First-principles data

- triclinic Ag2VO2(AsO4) (space group P-1): r²SCAN effective mass of holes at 23° to the bc-plane normal 3.6 m₀, mh* (32° from b) 4.4 m₀, hole effective mass at 42° from the c axis 14 m₀
- tetragonal MgRh2IrB (space group P4/mmm): r²SCAN Bader volume averaged over Mg sites 5.5 Å3, Bader volume averaged over Rh sites 17.9 Å3, Bader volume averaged over Ir sites 20.8 Å3, Bader volume averaged over B sites 5.7 Å3
- rhombohedral RbTl(BH4)2 (space group R-3m): r2SCAN shifted to the HSE06 gap with spin–orbit coupling no(589 nm) 1.74, refractive index at 589 nm for light polarized along c 1.73
- trigonal NaBiHgF6 (space group P3): r²SCAN electron effective mass mn* (density of states) 3.1 m₀, effective density of states for electrons at room temperature 1.3e+20 per cm³, spacing of the two lowest CBs 2.51 eV, hole effective mass mh* 2.3 m₀, hole density-of-states effective mass 2.1 m₀, hole effective density of states (Nv) at room temperature 7.9e+19 per cm³
- monoclinic CsRbMoSe4 (space group P21/m): r2SCAN+rVV10 shifted to the HSE06 gap refractive index in the long-wavelength limit 2.46, high-frequency dielectric constant 6.05, real refractive index (589 nm) 3.30, Δn (long-wavelength limit) 0.090, optical birefringence at 589 nm 0.494, photon energy hν at the 1 per micron onset of direct absorption 1.97 eV
- LaMg2GaSn (space group I4mm): r²SCAN incompressibility 56 GPa
- rhombohedral Na3Tl3CoO8 (space group R-3m): r²SCAN Co–O nearest-neighbor distance 1.91 Å, Tl–O nearest-neighbor distance 2.26 Å, Na–O nearest-neighbor distance 2.39 Å
- Mo3S3I (space group R-3): r²SCAN enthalpy of formation -0.73 eV/atom
- trigonal Cs2SnAs2O6 (space group P-3m1): r²SCAN mean Bader charge on cesium atoms 0.86 e, mean Bader charge on tin atoms 2.55 e, mean Bader charge on arsenic atoms 1.69 e, mean Bader charge on oxygen atoms -1.27 e
- triclinic BaLa8CoSi6O26 (space group P1): HSE06 calculated VBM–CBM gap 5.13 eV
- triclinic Nd4V5Si4O22 (space group P-1): r2SCAN+U conduction-band effective mass at 2° from the a axis 0.54 m₀, electron effective mass at 11° from the normal to the ac plane 11 m₀
- tetragonal ordered Mg0.25Hg0.75Te (space group I-42m): r2SCAN+rVV10 effective mass of electrons 0.05 m₀
- orthorhombic Mn3Co4Ge6 (space group Cmm2): r²SCAN electron occupation of the 3d subshell per manganese atom 5.8, centroid of the occupied Mn 3d PDOS (EF = 0) -2.79 eV, electron occupation of the 3d subshell per cobalt atom 8.0, centroid of the occupied Co 3d PDOS (EF = 0) -2.05 eV, electron occupation of the 4s subshell per germanium atom 1.5, centroid of the occupied Ge 4s PDOS (EF = 0) -9.27 eV
- monoclinic AgAu7Ga3 (space group C2/m): r²SCAN plasma energy ħω_p 5.69 eV, root-mean-square Fermi velocity 8.80 ×10⁵ m/s, λ × ρ0 14.3 ×10⁻¹⁶ Ω m², lowest Drude plasma frequency 5.35 eV, maximum plasma energy ħω_p 6.00 eV, product of resistivity and electron mean free path along the most favourable axis 13.2 ×10⁻¹⁶ Ω m²
- tetragonal Mn3Pd4Ge (space group I4/mmm): r²SCAN Vzz(Pd) -4.64 ×10²¹ V/m², Pd quadrupolar asymmetry parameter ηQ 0.78, magnitude of CQ(Pd) 74.0 MHz, max. NQR freq. (Pd) 20.3 MHz, Vzz(Ge) 0.93 ×10²¹ V/m², Ge quadrupolar asymmetry parameter ηQ 0.00
- monoclinic K2Rh2SnO6 (space group C2/m): r²SCAN electron occupation of the 3p subshell per potassium atom 5.9, occupied K 3p band centre relative to the VBM -13.43 eV, electron occupation of the 4d subshell per rhodium atom 7.3, occupied Rh 4d band centre relative to the VBM -1.91 eV, electron occupation of the 5s subshell per tin atom 0.7, occupied Sn 5s band centre relative to the VBM -6.64 eV
- vacancy-ordered double perovskite Cs2TcCl6 (space group Fm-3m): HSE06 calculated VBM–CBM gap 3.26 eV
- triclinic C28H28N2NiO2S4 (space group P-1): r2SCAN+rVV10 shifted to the HSE06 gap photon energy hν at the 1 per micron onset of direct absorption 3.97 eV, calculated E_onset − Eg 0.91 eV, photon energy hν at the 10 per micron onset of direct absorption 4.42 eV, direct optical absorption coefficient α at λ = 589 nm 0.00 per μm, theoretical maximum power conversion efficiency of a 0.5 μm thick solar cell from direct absorption 0.5 %
- tetragonal YSc12Al3 (space group P4/mmm): r²SCAN modulus of rigidity (G) 38.0 GPa, Young's modulus 94.3 GPa, Poisson's ratio 0.24, density 3.18 g cm⁻³, K 60.2 GPa, universal anisotropy index (5G_V/GR + KV/KR − 6) 0.55
- rhombohedral NiPtF6 (space group R-3): r2SCAN+U Bader volume averaged over Ni sites 8.6 Å3, Bader volume averaged over Pt sites 12.1 Å3, Bader volume averaged over F sites 12.5 Å3
- MgCu6Zn5 (space group Cmmm): r²SCAN Bader volume averaged over Mg sites 5.3 Å3, Bader volume averaged over Cu sites 14.0 Å3, Bader volume averaged over Zn sites 12.9 Å3
- CaCuPuS3 (space group Cmcm): r²SCAN electron effective mass me* along the c direction 2.3 m₀, electron effective mass along a 11 m₀
- Hf3Cu4 (space group I4/mmm): r²SCAN magnetic moment 0.04 μ_B/atom
- tetragonal ScTi2SnC (space group P4/mmm): r²SCAN electron occupation of the 5p subshell per tin atom 3.3, centroid of the occupied Sn 5p PDOS (EF = 0) -3.09 eV, electron occupation of the 2p subshell per carbon atom 3.5, centroid of the occupied C 2p PDOS (EF = 0) -3.55 eV